HSE06 predicts that chlorine at the oxygen position adjacent to carbon at the aluminum position in corundum (aluminium oxide) (charge +1, spin 1/2, about C1 symmetry, nucleus: C with 3 O at 1.35 to 1.41 Å, part of the defect and with the most spin) has a smallest-magnitude principal component of the carbon-13 HFC tensor of 528 MHz, a ¹³C hyperfine tensor eigenvalue with the second-largest absolute value of 529 MHz, a principal ¹³C hyperfine coupling constant of largest magnitude of 763 MHz and a core contribution to A_iso(¹³C) of -79.8 MHz. ωB97M-V//r2SCAN+rVV10 gives the etch step *Zn + *OH + HF(g) + NH3(g) → *Zn-F + H2O(g) + NH3(g) (HF turning OH into H2O, with NH3 as the proton's relay, with its F going to Zn) on a-InGaZnO₄, surface OH number density = 6.9 per nm² (1.16 nm² surface cell) (remark: not checked against measurements; a higher saddle may lie on the way; one patch of a glass that a learned potential made; the product is barely a minimum; the saddle covers only a later part of the step; the saddle covers only part of the step; the surface is metastable, as it has a lower form) a reverse barrier height referenced to the adsorbed products of 0.03 eV. r2SCAN on r2SCAN+rVV10 geometries gives a surface Zr atom (bonded to 6 O, and to F of the adsorbate; 1.6 Å below the adsorbate-free surface's top heavy atom) beside intact adsorbed SF6 on hydroxylated m-ZrO₂(1̄11) slab with 4.5 bridge-bonded OH per nm² of surface (0.75 nm⁻² coverage) a Bader atomic charge q(Zr) in the electronic ground state of 2.63 e and a final-state partial charge on Zr from Bader analysis, including the charge of the core hole of 2.69 e. r²SCAN gives an In atom (bonded to 6 O; to 7 O without the defect; 2.62 Å from the defect) at interstitial H (charge -1; as a hydroxyl; nearest metals Ga at 2.3 Å, Ga at 2.6 Å, In at 2.6 Å, Ga at 2.6 Å and In at 2.7 Å) in amorphous ternary oxide containing indium and gallium in a mole ratio of 1 to 1 (remark: such values missed their lab check, which had only other elements; a learned potential made the glass; metals trap two of the electrons, and in HSE06 such forms are almost never as stable as charge +1; includes a lasting rearrangement of the glass) a ¹¹⁵In nuclear quadrupole coupling constant (C_Q) of -181 MHz and an electric-field-gradient (EFG) asymmetry η of 0.39. HSE06 predicts that Si_Ga point defect close to the interface of amorphous SiO₂ on amorphous InGaZnO₄ (z = 1.8 Å into a-InGaZnO₄ (z = 0 at interface 2), bonding neighbors: 5 O) (remark: one site in one model; shallow levels aren't counted) has a stable defect charge from VBM to CBM of amorphous InGaZnO₄ of 1 e. r²SCAN gives a tungsten interstitial defect in monoclinic hafnium dioxide (lowest formation energy configuration for each q) (remark: the spin is unsure; not checked against measurements) a relaxation volume ΔV_rel of the 0 charge state of 13.8 Å^3, a formation energy sensitivity to equibiaxial tensile strain in the (001) plane for the defect with charge 0, ∂E_form/∂ε of -229 meV/% and a strain derivative of the defect formation energy under uniaxial tension along [100], charge state 0 of -126 meV/%. B3LYP-D4/C-PCM with no outer waters predicts that aqueous [Pd(C2H3O2)2(H2O)2] (square planar, singlet, ligand bound by 2 carboxyl O; ligand, in any protonation state: acetate) has a length of the O–H bond to the most positive H atom of 0.973 Å, a vibrational zero-point energy of 400.9 kJ mol⁻¹ and a coordination number of palladium of 4. r²SCAN gives a Zn atom (bonded to 3 O and 1 H; to 4 O without the defect; 1.94 Å from the defect) at an O vacancy holding one H (charge +1; as H on metal; the missing O was bonded to 1 Ga and 3 Zn; nearest metals Ga at 1.8 Å, Zn at 2.0 Å, Zn at 2.3 Å, Zn at 3.1 Å and Ga at 3.4 Å) in amorphous ternary oxide containing gallium and zinc in a mole ratio of 1 to 2 (remark: not checked against measurements; a learned potential made the glass; includes a lasting rearrangement of the glass; without the cell's charged background, about 0.2 eV higher per unit of positive charge; with the core hole its sign may differ) an initial-state ΔBE(Zn 1s) vs. the Zn mean in the defect-free film of 0.74 eV and an initial-state zinc 1s core-electron binding energy minus that of the same atom without the defect of 0.83 eV. LAK ΔSCF on r2SCAN geometries gives a Ta atom (bonded to 6 N at 1.85 to 2.66 Å; bonded to the added N; 0.3 Å outside the electrode's outer plane) at N on O's site (2.1 Å into the amorphous HfO2 from the electrode's outer plane) in a stack of amorphous HfO2 between TaN(001) electrodes with 4.8 more O per nm² (remark: atoms' shifts narrowly missed their lab check; one small model of the interface; the stack has a lower, rebuilt form; includes a wider rearrangement of the stack) a Ta 4f binding-energy shift from gaseous TaF₅ (Fermi-level reference for the solid, vacuum-level reference for the gas) of -11.34 eV and a Ta 4f core-level shift relative to the mean binding energy inside the defect-free electrode of 0.44 eV. RPBE//rev-vdW-DF2 gives MoCl₅ adsorbed on the silicon-terminated (112) face of tetragonal MoSi₂ already covered with 5.6 iodine atoms per square nanometer (surface cell area 1.24 nm²) (remark: the same calculation in rev-vdW-DF2 missed its lab check on clean surfaces; the surface itself rearranges; the layer rearranges into a higher form than its reference, and a lower one may exist; the search may have missed a lower arrangement of the layer) an energy of adsorption (negative = exothermic) of 0.84 eV. rev-vdW-DF2 predicts that the splitting of adsorbed C₂H₅ into adsorbed C₂H₄ and one hydrogen adatom on the silicon-terminated (210) face of HfSi (axis lengths b < c < a) (remark: this method missed its lab check) has an energy barrier for the surface reaction from the adsorbed initial state of 0.43 eV. r2SCAN+rVV10 predicts that polar orthorhombic (Pca21) Hf0.5Zr0.5O2 with Zn on 3.12% of the cation sites and compensating vacancies on 1.56% of the O sites ((001) film at +2% biaxial strain, one quasi-random Zr16Hf15ZnO63 cell, uniform polarization reversal through the tetragonal structure) (remark: not checked against measurements; the band's highest image may be no saddle; the tetragonal structure is no minimum here, so the path may pass by others) has an energy barrier to polarisation reversal, ΔEb of 44.8 meV per formula unit. PBEsol ΔSCF on HSE06 geometries gives an added S atom (bonded to 1 H at 1.34 Å and 1 Si at 2.15 Å with an angle of 92°; 0.5 Å into the amorphous SiO2 from the interface) at a Si dangling bond (backed by three Si, a centre of the Pb family) with added SH (charge 0; 0.3 Å into the amorphous SiO2 from the interface) in a stack of SiO₂/Si(001) stack (structure 3) (remark: atoms' shifts narrowly missed their lab check; one small model of the interface) a Si-VBM-referenced S 2p3/2 binding energy Eb with single-line calibration to experiment of 162.28 eV. r2SCAN+rVV10//rev-vdW-DF2 gives Ir(cyclo[CH2CHCHCHCHCH])(MeCp) adsorbed on Ir(100) (remark: the same calculation in rev-vdW-DF2 missed its lab check; a bond is so stretched that an adsorbate may be little more than its pieces; an adsorbate's ring lies on the surface, and has nearly left its metal) a formation energy, ΔE_form, using solid Ir, CH₄ gas and H₂ gas as references of 9.26 eV. r2SCAN on HSE06 geometries predicts that Br on O's site in bixbyite In2O3 [Ia-3] (charge +2, spin 1/2, about C1 symmetry) has a total spin population on the Br atoms of 0.22 electrons, a total spin population on the In atoms of -0.01 electrons and a total spin population on the O atoms of 0.79 electrons. LC-ωPBE-D3(BJ)/SMD//B3LYP-D4 gives the transformation of HF plus Si(OH)₃(SbH₂) into SiF(OH)₃ plus SbH₃ under aqueous conditions (in pure water, 1 M undissociated molecules, continuum solvation only) (remark: checked against only a few measurements; the continuum hydrates HF too weakly) a free energy of reaction ΔGr (T = 25 °C) of -121.8 kJ mol⁻¹. PBE0-D3(BJ)//ωB97X-D3(BJ) predicts that the gas-phase ligand exchange Sn(CH3)2Cl2 + Al(CH3)3 → Sn(CH3)3Cl + Al(CH3)2Cl (remark: not checked against measurements) has an activation enthalpy at 298 K relative to the separated reactants on the singlet surface of 1.2 kJ mol⁻¹. r2SCAN+rVV10//rev-vdW-DF2 gives chd* → cyclo[CH₂CHCHCHCHCH]* + H* on Rh(111) at an Cl precoverage of 6.0 nm⁻² (1.01 nm² cell, chd: 1,3-cyclohexadiene) (remark: the same calculation in rev-vdW-DF2 missed its lab check on clean surfaces' barriers; the layer rearranges into a higher form than its reference, and a lower one may exist; any barrier to entering the layer is left out; the slab's lower magnetic state isn't used) an apparent activation barrier, referenced to the gas-phase reactant of -1.32 eV. harmonic transition-state theory on optB88-vdW//rev-vdW-DF2 gives the reaction HI* → H* + I* on Mo(110) precovered with 1.7 PhEt per nm² (1.75 nm² cell, PhEt: ethylbenzene) (remark: the same calculation in rev-vdW-DF2 missed its lab check on clean surfaces' barriers; the search may have missed a lower arrangement of the layer; the saddle is mainly another motion than the bond's breaking) a lg(k_fwd/s⁻¹) at 200 °C of 12.2, a lg(k_fwd/s⁻¹) at 300 °C of 12.3, a lg(k_fwd/s⁻¹) at 400 °C of 12.3 and a log10 of the reverse reaction rate per site in s⁻¹ at unit coverages and 300 °C of -9.0. ωB97M-V/SMD//B3LYP-D4 predicts that the second intermediate in the aqueous cleavage of the Si-H bond of SiH(SiH3)F-H (a cluster model of silicon) by OH⁻ (3 further explicit waters, etchant at 1 mol/L, associative path; at this point: with the bond broken and a new group on the center) has a net atomic charge of the silicon centre from intrinsic atomic orbitals of 1.27 e, an IAO charge on the leaving H of -0.49 e and a Wiberg index of the Si–O bond just formed of 0.87. r²SCAN gives Na on C's site in C [Fd-3m] (net spin 1 μB at charge -2 and 0 μB at charge -3) (remark: an unsure charge correction; such values missed their lab check) an effective vibrational energy ħΩ of the charge -2 state along the -2/-3 configuration coordinate of 34 meV, a reorganisation energy λ for q = -3, starting at the q = -2 equilibrium geometry of 0.10 eV, a Huang–Rhys factor S for relaxation in charge state -3 from the geometry of charge state -2 of 2.2 and an effective vibrational energy ħΩ of the charge -3 state along the -2/-3 configuration coordinate of 43 meV. r2SCAN+rVV10//rev-vdW-DF2 gives the surface reaction Pt(cyclo[C(CH₂)CHCHCHCH])_ads → Pt_ads + cyclo[C(CH₂)CHCHCHCH]_ads on Pt(111) (remark: the same calculation in rev-vdW-DF2 missed its lab check; an adsorbate's ring lies on the surface, and has nearly left its metal) an energy barrier for the surface reaction from the adsorbed initial state of 0.40 eV. r²SCAN predicts that the 11 O atoms (those within 4 Å of the defect) at an O vacancy (charge +2; the missing O was bonded to 4 In; nearest metals In at 2.1 Å, In at 2.2 Å, In at 2.4 Å, In at 2.7 Å and In at 3.2 Å) in amorphous ternary oxide containing indium and gallium in a mole ratio of 2 to 1 (remark: not checked against measurements; a learned potential made the glass; without the cell's charged background, about 0.2 eV higher per unit of positive charge) has an average O 1s XPS binding-energy shift (initial-state approximation, referenced to the same atoms without the defect) of 0.15 eV. ωB97M-V/C-PCM//B3LYP-D4 predicts that the aqueous cleavage of the Ge-Ge bond of Ge(OH)-Ge at a corner of a ten-atom cage cut from germanium and capped with H, as on a (111) face (a cluster model of germanium) by F⁻ (direct mechanism with no adduct intermediate, 3 additional explicit waters, etchant concentration 1 mol/L) (remark: this method missed its lab check) has a free energy of the pre-reaction complex with respect to the isolated reactants at 25 °C of 28.3 kJ mol⁻¹, a Gibbs free energy of the intermediate (bond cleaved, new group on the central atom) relative to the separated reactants at 25 °C of 85.9 kJ mol⁻¹, a relative Gibbs energy of TS2 (hydrogen transfer, 25 °C, separated reactants as zero) of 132.4 kJ mol⁻¹ and a ΔG of the product complex vs. separated reactants (25 °C) of 63.3 kJ mol⁻¹. HSE06 gives Cl on C's site next to N on C's site in 4H-SiC [P63mc] (in its lowest form at each charge) (remark: not checked against measurements) an ε(+2/+1) − E_VBM at ΔV/V = -1.5% (hydrostatic) of 2.259 eV, an ε(+2/+1) − E_VBM at ΔV/V = +1.5% (hydrostatic) of 2.222 eV, a thermodynamic transition level ε(+2/+1) relative to the valence band maximum under -2% biaxial strain in the (001) plane of 2.201 eV, a thermodynamic transition level ε(+2/+1) relative to the valence band maximum under +2% biaxial strain in the (001) plane of 2.077 eV, a Fermi level above EV at which the stable charge state changes between +2 and +1, for the lowest-energy defect orientation at -1% strain under uniaxial stress along [100] of 2.192 eV and a Fermi level above EV at which the stable charge state changes between +2 and +1, for the lowest-energy defect orientation at +1% strain under uniaxial stress along [100] of 2.205 eV. DD-PBE0 gives hydrogen interstitial (H_i) in amorphous In-Zn oxide with In:Zn = 1:1 (sample average, EF set to the CBM, μ = ½E(H₂)) (remark: a learned potential made the glass; the activation energy is too high, to judge by measurements) a ΔEf(min) + ΔEm(long-range) for charge state +1 of 0.15 eV. r2SCAN+rVV10 predicts that a gain peak (mostly the rock of CH3 bonded to N) in the infrared difference spectrum (after less before, reacting groups only, field normal to the surface, 20 cm-1 line width) of the step SiMe3(NMe2) → SiMe3* + NMe2* on bare β-Si3N4(0001) (1.5 nm² cell) (remark: such values missed their lab check in r2SCAN+rVV10; the product may have lower forms) has a harmonic vibrational frequency of 1313 cm⁻¹. RPBE predicts that GaP (gallium(III) phosphide) [#186] (wurtzite, uniaxial tension along [0001], all other stress components relaxed) (remark: not checked against measurements) has an engineering tensile strain at peak stress of 13.8 %. PBEsol predicts that the band of the Si-O stretch of OH bonded to Si (mixed with the motion of the slab's own bonds; bend of OH bonded to Si; the lower in wavenumber of 2 such; one mode per cell) at the reacting site before the step Zn-O-H* + Hf(NMe2)4 → Zn-O-Hf(NMe2)3* + HNMe2 (earlier: ZnMe2 binds at O-H and loses Me as CH4, then H2O replaces the grafted group's Me with OH, releasing CH4) on (101)-oriented alpha-cristobalite SiO₂ with 4.9 Q3 Si-OH surface sites per nm² (cell area 1.6 nm²) has a mean internuclear distance r of the bonds taking part in the stretch of 1.638 Å. PBEsol on HSE06 geometries predicts that Mn on Ga's site next to P on N's site in wurtzite GaN [P63mc] (charge +2, spin 1, about C3v symmetry, nucleus: Ga with 4 N at 1.94 to 1.98 Å, 4.82 Å from the atom with the most spin) (remark: the isotropic part lacks core polarization) has a ⁶⁹Ga isotropic hyperfine coupling of 0.65 MHz and an axial hyperfine coupling constant b of ⁶⁹Ga (with A∥ = a + 2b) of 0.23 MHz. HSE06 on r2SCAN geometries gives an O atom (bonded to 3 In and 1 Zn; 2.62 Å from the defect) at an O vacancy (charge +2; the missing O was bonded to 3 In; nearest metals In at 2.3 Å, In at 2.5 Å, In at 2.8 Å, In at 3.0 Å and In at 3.1 Å) in amorphous phase of In-Ga-Zn-O with 4:1:1 cation stoichiometry (remark: such values missed their lab check; a learned potential made the glass) a C_Q (e²qQ/h) of ¹⁷O of -3.70 MHz. HISS gives an As vacancy near the interface of HfO2 on GaAs(110) (5.0 Å into the GaAs from interface 1, the upper (110) face of GaAs against HfO2, at a site bonded to 4 Ga) (remark: one site in one model; a metastable level in HSE06; the defect moves or rebonds away from this site; the same calculation in HSE06 missed its lab check) an E(-1/-2) − EV, with EV of GaAs of 1.33 eV and an E(-2/-3) − EV, with EV of GaAs of 0.80 eV.